Relaxed structures from a DFT study of the step SiH3Cl(g) → SiH3* + Cl* (at the two atoms of one dimer (bare Si and bare Si)) on otherwise H-covered Si(001)-2×1

They can include metastable forms, forms that only their symmetry keeps from distorting, and reference structures, such as a clean host or a free molecule. Many lattices were held, and may come from another functional. Learned potentials proposed many of the starting structures, and made any amorphous part.

A slab (1 Cl, 49 H and 113 Si atoms), relaxed in r2SCAN+rVV10 with the first 64 atoms held:
163
Lattice="15.3748 0 0 0 15.3748 0 0 0 22" pbc="T T F"
H 1.922 0.789 4.75
H 5.766 0.789 4.75
H 9.609 0.789 4.75
H 13.453 0.789 4.75
H 1.922 3.055 4.75
H 5.766 3.055 4.75
H 9.609 3.055 4.75
H 13.453 3.055 4.75
H 1.922 4.633 4.75
H 5.766 4.633 4.75
H 9.609 4.633 4.75
H 13.453 4.633 4.75
H 1.922 6.899 4.75
H 5.766 6.899 4.75
H 9.609 6.899 4.75
H 13.453 6.899 4.75
H 1.922 8.476 4.75
H 5.766 8.476 4.75
H 9.609 8.476 4.75
H 13.453 8.476 4.75
H 1.922 10.742 4.75
H 5.766 10.742 4.75
H 9.609 10.742 4.75
H 13.453 10.742 4.75
H 1.922 12.32 4.75
H 5.766 12.32 4.75
H 9.609 12.32 4.75
H 13.453 12.32 4.75
H 1.922 14.586 4.75
H 5.766 14.586 4.75
H 9.609 14.586 4.75
H 13.453 14.586 4.75
Si 1.922 1.922 5.718
Si 5.766 1.922 5.718
Si 9.609 1.922 5.718
Si 13.453 1.922 5.718
Si 1.922 5.766 5.718
Si 5.766 5.766 5.718
Si 9.609 5.766 5.718
Si 13.453 5.766 5.718
Si 1.922 9.609 5.718
Si 5.766 9.609 5.718
Si 9.609 9.609 5.718
Si 13.453 9.609 5.718
Si 1.922 13.453 5.718
Si 5.766 13.453 5.718
Si 9.609 13.453 5.718
Si 13.453 13.453 5.718
Si 0 1.922 7.077
Si 3.844 1.922 7.077
Si 7.687 1.922 7.077
Si 11.531 1.922 7.077
Si 0 5.766 7.077
Si 3.844 5.766 7.077
Si 7.687 5.766 7.077
Si 11.531 5.766 7.077
Si 0 9.609 7.077
Si 3.844 9.609 7.077
Si 7.687 9.609 7.077
Si 11.531 9.609 7.077
Si 0 13.453 7.077
Si 3.844 13.453 7.077
Si 7.687 13.453 7.077
Si 11.531 13.453 7.077
Si 3.877 0 8.434
Si 7.654 0 8.434
Si 11.564 0 8.434
Si 15.342 0 8.434
Si 3.875 3.843 8.432
Si 7.653 3.844 8.433
Si 11.564 3.844 8.434
Si 15.342 3.844 8.434
Si 3.876 7.687 8.433
Si 7.655 7.687 8.434
Si 11.566 7.687 8.433
Si 15.343 7.687 8.434
Si 3.875 11.531 8.432
Si 7.653 11.531 8.433
Si 11.564 11.531 8.434
Si 15.342 11.531 8.434
Si 1.922 0 9.707
Si 9.609 0 9.708
Si 1.921 3.844 9.707
Si 9.608 3.842 9.705
Si 1.922 7.687 9.708
Si 9.611 7.687 9.705
Si 1.921 11.531 9.707
Si 9.608 11.532 9.705
Si 5.766 0 9.876
Si 13.453 0 9.874
Si 5.763 3.841 9.872
Si 13.453 3.844 9.875
Si 5.765 7.687 9.873
Si 13.454 7.687 9.875
Si 5.764 11.533 9.872
Si 13.453 11.531 9.875
Si 1.922 1.922 11.021
Si 9.609 1.922 11.021
Si 1.922 5.766 11.022
Si 9.613 5.765 11.018
Si 1.923 9.609 11.022
Si 9.614 9.609 11.019
Si 1.922 13.453 11.021
Si 9.609 13.452 11.021
Si 5.766 1.923 11.277
Si 13.454 1.922 11.276
Si 5.76 5.763 11.27
Si 13.457 5.766 11.277
Si 5.76 9.612 11.27
Si 13.457 9.609 11.277
Si 5.766 13.452 11.277
Si 13.454 13.453 11.276
Si 0.11 1.922 12.514
Si 3.734 1.922 12.514
Si 7.798 1.924 12.516
Si 11.422 1.922 12.513
Si 0.112 5.766 12.517
Si 3.734 5.765 12.516
Si 7.792 5.752 12.502
Si 11.424 5.765 12.512
Si 0.112 9.608 12.517
Si 3.734 9.61 12.516
Si 7.792 9.623 12.502
Si 11.424 9.61 12.513
Si 0.11 13.453 12.514
Si 3.734 13.453 12.514
Si 7.798 13.451 12.516
Si 11.422 13.452 12.513
Si 0.719 0 13.732
Si 3.126 0 13.732
Si 8.406 0 13.732
Si 10.813 0 13.731
Si 0.719 3.843 13.733
Si 3.126 3.843 13.734
Si 8.409 3.844 13.739
Si 10.817 3.844 13.733
Si 0.725 7.687 13.734
Si 3.132 7.688 13.734
Si 8.416 7.687 13.683
Si 10.824 7.687 13.737
Si 0.719 11.531 13.733
Si 3.126 11.532 13.734
Si 8.409 11.53 13.739
Si 10.816 11.531 13.734
H 0.184 0 15.125
H 3.661 0 15.125
H 7.873 0 15.126
H 11.349 0 15.124
H 0.183 3.843 15.127
H 3.662 3.843 15.127
H 11.355 3.84 15.125
H 7.87 3.851 15.129
H 0.199 7.687 15.13
H 3.666 7.688 15.127
H 0.183 11.531 15.127
H 3.662 11.532 15.127
H 7.869 11.523 15.129
H 11.354 11.536 15.126
Cl 7.667 7.688 15.631
H 13.019 7.65 16.014
Si 11.534 7.676 15.961
H 11.006 6.473 16.653
H 11.048 8.893 16.657

A slab (1 Cl, 49 H and 113 Si atoms), relaxed in rev-vdW-DF2 with the first 64 atoms held:
163
Lattice="15.3748 0 0 0 15.3748 0 0 0 22" pbc="T T F"
H 1.922 0.789 4.75
H 5.766 0.789 4.75
H 9.609 0.789 4.75
H 13.453 0.789 4.75
H 1.922 3.055 4.75
H 5.766 3.055 4.75
H 9.609 3.055 4.75
H 13.453 3.055 4.75
H 1.922 4.633 4.75
H 5.766 4.633 4.75
H 9.609 4.633 4.75
H 13.453 4.633 4.75
H 1.922 6.899 4.75
H 5.766 6.899 4.75
H 9.609 6.899 4.75
H 13.453 6.899 4.75
H 1.922 8.476 4.75
H 5.766 8.476 4.75
H 9.609 8.476 4.75
H 13.453 8.476 4.75
H 1.922 10.742 4.75
H 5.766 10.742 4.75
H 9.609 10.742 4.75
H 13.453 10.742 4.75
H 1.922 12.32 4.75
H 5.766 12.32 4.75
H 9.609 12.32 4.75
H 13.453 12.32 4.75
H 1.922 14.586 4.75
H 5.766 14.586 4.75
H 9.609 14.586 4.75
H 13.453 14.586 4.75
Si 1.922 1.922 5.718
Si 5.766 1.922 5.718
Si 9.609 1.922 5.718
Si 13.453 1.922 5.718
Si 1.922 5.766 5.718
Si 5.766 5.766 5.718
Si 9.609 5.766 5.718
Si 13.453 5.766 5.718
Si 1.922 9.609 5.718
Si 5.766 9.609 5.718
Si 9.609 9.609 5.718
Si 13.453 9.609 5.718
Si 1.922 13.453 5.718
Si 5.766 13.453 5.718
Si 9.609 13.453 5.718
Si 13.453 13.453 5.718
Si 0 1.922 7.077
Si 3.844 1.922 7.077
Si 7.687 1.922 7.077
Si 11.531 1.922 7.077
Si 0 5.766 7.077
Si 3.844 5.766 7.077
Si 7.687 5.766 7.077
Si 11.531 5.766 7.077
Si 0 9.609 7.077
Si 3.844 9.609 7.077
Si 7.687 9.609 7.077
Si 11.531 9.609 7.077
Si 0 13.453 7.077
Si 3.844 13.453 7.077
Si 7.687 13.453 7.077
Si 11.531 13.453 7.077
Si 3.877 0 8.445
Si 7.655 0 8.445
Si 11.564 0 8.445
Si 15.342 0 8.444
Si 3.874 3.843 8.443
Si 7.653 3.843 8.443
Si 11.565 3.844 8.444
Si 15.342 3.844 8.444
Si 3.875 7.687 8.444
Si 7.655 7.687 8.444
Si 11.566 7.687 8.444
Si 15.343 7.687 8.445
Si 3.874 11.532 8.443
Si 7.653 11.531 8.443
Si 11.565 11.531 8.444
Si 15.342 11.531 8.444
Si 1.922 0 9.728
Si 9.609 0 9.729
Si 1.921 3.844 9.729
Si 9.608 3.842 9.725
Si 1.922 7.687 9.73
Si 9.611 7.687 9.726
Si 1.921 11.53 9.729
Si 9.608 11.533 9.725
Si 5.766 0 9.895
Si 13.453 0 9.894
Si 5.763 3.841 9.89
Si 13.454 3.844 9.894
Si 5.765 7.687 9.891
Si 13.455 7.687 9.894
Si 5.763 11.534 9.89
Si 13.454 11.531 9.894
Si 9.614 5.765 11.049
Si 9.614 9.61 11.049
Si 1.922 1.922 11.053
Si 9.609 1.922 11.054
Si 1.923 5.766 11.055
Si 1.923 9.609 11.055
Si 1.922 13.453 11.053
Si 9.609 13.452 11.054
Si 5.766 1.922 11.304
Si 13.454 1.922 11.303
Si 5.758 5.762 11.296
Si 13.458 5.766 11.304
Si 5.759 9.613 11.296
Si 13.458 9.609 11.304
Si 5.766 13.452 11.304
Si 13.454 13.453 11.303
Si 7.788 5.749 12.54
Si 7.788 9.626 12.54
Si 0.108 1.922 12.555
Si 3.736 1.922 12.554
Si 7.796 1.924 12.557
Si 11.425 1.923 12.554
Si 0.11 5.767 12.558
Si 3.737 5.765 12.556
Si 11.427 5.765 12.551
Si 0.11 9.608 12.558
Si 3.737 9.61 12.556
Si 11.427 9.61 12.552
Si 0.108 13.452 12.555
Si 3.736 13.453 12.555
Si 7.795 13.45 12.557
Si 11.424 13.452 12.554
Si 8.412 7.687 13.726
Si 0.714 0 13.785
Si 3.131 0 13.785
Si 8.401 0 13.785
Si 10.818 0 13.784
Si 0.715 3.843 13.787
Si 3.132 3.843 13.787
Si 8.404 3.844 13.792
Si 10.821 3.845 13.787
Si 0.723 7.687 13.788
Si 3.14 7.687 13.789
Si 10.828 7.687 13.788
Si 0.715 11.531 13.787
Si 3.132 11.532 13.787
Si 8.404 11.531 13.792
Si 10.821 11.53 13.787
H 0.167 0 15.188
H 3.677 0 15.187
H 7.856 0 15.188
H 11.365 0 15.187
H 0.167 3.842 15.189
H 3.679 3.843 15.189
H 11.37 3.842 15.188
H 7.853 3.851 15.191
H 0.184 7.687 15.193
H 3.687 7.688 15.19
H 0.167 11.531 15.189
H 3.679 11.532 15.189
H 7.853 11.523 15.191
H 11.369 11.534 15.189
Cl 7.641 7.688 15.687
Si 11.56 7.681 16.017
H 13.057 7.66 16.05
H 11.04 6.466 16.719
H 11.072 8.907 16.72

A slab (1 Cl, 49 H and 113 Si atoms), relaxed in PBEsol with the first 64 atoms held:
163
Lattice="15.3748 0 0 0 15.3748 0 0 0 22" pbc="T T F"
H 1.922 0.789 4.75
H 5.766 0.789 4.75
H 9.609 0.789 4.75
H 13.453 0.789 4.75
H 1.922 3.055 4.75
H 5.766 3.055 4.75
H 9.609 3.055 4.75
H 13.453 3.055 4.75
H 1.922 4.633 4.75
H 5.766 4.633 4.75
H 9.609 4.633 4.75
H 13.453 4.633 4.75
H 1.922 6.899 4.75
H 5.766 6.899 4.75
H 9.609 6.899 4.75
H 13.453 6.899 4.75
H 1.922 8.476 4.75
H 5.766 8.476 4.75
H 9.609 8.476 4.75
H 13.453 8.476 4.75
H 1.922 10.742 4.75
H 5.766 10.742 4.75
H 9.609 10.742 4.75
H 13.453 10.742 4.75
H 1.922 12.32 4.75
H 5.766 12.32 4.75
H 9.609 12.32 4.75
H 13.453 12.32 4.75
H 1.922 14.586 4.75
H 5.766 14.586 4.75
H 9.609 14.586 4.75
H 13.453 14.586 4.75
Si 1.922 1.922 5.718
Si 5.766 1.922 5.718
Si 9.609 1.922 5.718
Si 13.453 1.922 5.718
Si 1.922 5.766 5.718
Si 5.766 5.766 5.718
Si 9.609 5.766 5.718
Si 13.453 5.766 5.718
Si 1.922 9.609 5.718
Si 5.766 9.609 5.718
Si 9.609 9.609 5.718
Si 13.453 9.609 5.718
Si 1.922 13.453 5.718
Si 5.766 13.453 5.718
Si 9.609 13.453 5.718
Si 13.453 13.453 5.718
Si 0 1.922 7.077
Si 3.844 1.922 7.077
Si 7.687 1.922 7.077
Si 11.531 1.922 7.077
Si 0 5.766 7.077
Si 3.844 5.766 7.077
Si 7.687 5.766 7.077
Si 11.531 5.766 7.077
Si 0 9.609 7.077
Si 3.844 9.609 7.077
Si 7.687 9.609 7.077
Si 11.531 9.609 7.077
Si 0 13.453 7.077
Si 3.844 13.453 7.077
Si 7.687 13.453 7.077
Si 11.531 13.453 7.077
Si 3.879 0 8.433
Si 7.653 0 8.433
Si 11.566 0 8.433
Si 15.34 0 8.433
Si 3.877 3.843 8.432
Si 7.651 3.844 8.433
Si 11.565 3.844 8.433
Si 15.34 3.844 8.433
Si 3.878 7.687 8.433
Si 7.653 7.687 8.433
Si 11.567 7.687 8.433
Si 15.34 7.687 8.433
Si 3.877 11.531 8.432
Si 7.652 11.531 8.433
Si 11.566 11.531 8.434
Si 15.34 11.531 8.433
Si 1.922 0 9.705
Si 9.609 0 9.705
Si 1.921 3.844 9.705
Si 9.608 3.843 9.704
Si 1.922 7.687 9.705
Si 9.61 7.687 9.704
Si 1.921 11.531 9.705
Si 9.608 11.531 9.705
Si 5.766 0 9.876
Si 13.453 0 9.875
Si 5.763 3.842 9.873
Si 13.453 3.844 9.875
Si 5.765 7.687 9.874
Si 13.454 7.687 9.876
Si 5.763 11.533 9.873
Si 13.453 11.531 9.875
Si 1.922 1.922 11.021
Si 9.609 1.922 11.021
Si 1.922 5.766 11.021
Si 9.613 5.767 11.02
Si 1.922 9.609 11.021
Si 9.613 9.607 11.021
Si 1.922 13.453 11.021
Si 9.609 13.452 11.021
Si 5.766 1.922 11.275
Si 13.454 1.922 11.274
Si 5.759 5.763 11.27
Si 13.456 5.765 11.275
Si 5.759 9.611 11.27
Si 13.456 9.609 11.275
Si 5.766 13.452 11.275
Si 13.454 13.453 11.275
Si 0.11 1.922 12.511
Si 3.735 1.922 12.511
Si 7.797 1.923 12.513
Si 11.423 1.922 12.511
Si 0.111 5.766 12.513
Si 3.734 5.765 12.513
Si 7.79 5.752 12.503
Si 11.425 5.765 12.51
Si 0.111 9.608 12.513
Si 3.734 9.609 12.513
Si 7.79 9.623 12.503
Si 11.426 9.609 12.511
Si 0.11 13.453 12.511
Si 3.735 13.453 12.511
Si 7.797 13.451 12.512
Si 11.423 13.453 12.511
Si 0.723 0 13.725
Si 3.123 0 13.725
Si 8.41 0 13.725
Si 10.81 0 13.725
Si 0.723 3.843 13.726
Si 3.122 3.843 13.726
Si 8.413 3.842 13.731
Si 10.813 3.844 13.726
Si 0.726 7.687 13.727
Si 3.126 7.687 13.728
Si 8.421 7.687 13.685
Si 10.825 7.687 13.735
Si 0.723 11.531 13.726
Si 3.122 11.532 13.726
Si 8.413 11.532 13.731
Si 10.812 11.531 13.727
H 0.189 -0.001 15.134
H 3.657 0 15.133
H 7.877 -0.001 15.134
H 11.344 0 15.133
H 0.188 3.842 15.134
H 3.657 3.844 15.134
H 7.875 3.848 15.136
H 11.347 3.842 15.135
H 0.19 7.687 15.135
H 3.661 7.688 15.135
H 0.188 11.531 15.134
H 3.657 11.532 15.134
H 7.875 11.526 15.136
H 11.346 11.534 15.135
Cl 7.688 7.687 15.644
Si 11.536 7.677 15.963
H 13.036 7.655 16.009
H 11.01 6.461 16.663
H 11.046 8.906 16.666
